| Formula | Space group | Method | Calculated energy gap [eV] |
|---|---|---|---|
| monoclinic Se2Te | C2, No. 5 | GW (G₀W₀@r2SCAN) | 1.43 |